Simulation summary

crystal; symmetry; theory; remark; result
CuMgF6; P312; HSE06; -; calculated energy band gap 1.71 eV
C16H13ClO3; P-1; r²SCAN+rVV10; -; "occupation n_2p per C atom 2.7; barycentre of the filled part of the C 2p band referenced to the valence band edge E_v -5.41 eV; occupation n_1s per H atom 0.7; barycentre of the filled part of the H 1s band referenced to the valence band edge E_v -5.99 eV; occupation n_2p per O atom 4.4; barycentre of the filled part of the O 2p band referenced to the valence band edge E_v -4.42 eV"
Sb8Se3; R-3m, no. 166; r²SCAN+rVV10; metallic, and in good metals electrons carry most of the heat; "B/G 1.58; compressional wave velocity 3.36 km s⁻¹; sound velocity v_T (shear mode) 1.97 km s⁻¹; average sound velocity 2.18 km s⁻¹; Debye temperature θ_D 211 K; minimum phonon thermal conductivity 0.43 W m-1 K-1"
MnTl5Br8; C2, no. 5; r²SCAN+U+rVV10; -; separation of the two highest valence bands in the VBM spin channel 0.01 eV
CrNdO4Cl; C2/m, no. 12; r2SCAN; 4f levels left out; calculated min. direct gap 2.12 eV
C30H34P2S2; P1, no. 1; r²SCAN+rVV10; -; E_form -0.05 eV atom⁻¹
NiIBr4; C2/c, no. 15; r²SCAN+U+rVV10; -; "saturation magnetization 0.063 T; spin polarisation at the Fermi level 91 %"
C13H5ClO9Ru3; P-1; r²SCAN+rVV10; -; "first-neighbor distance r(H–C) 1.08 Å; first-neighbor distance r(C–O) 1.14 Å; nearest-neighbour spacing d(C–C) 1.38 Å; first-neighbor distance r(Ru–C) 1.84 Å; first-neighbor distance r(Ru–Cl) 2.45 Å"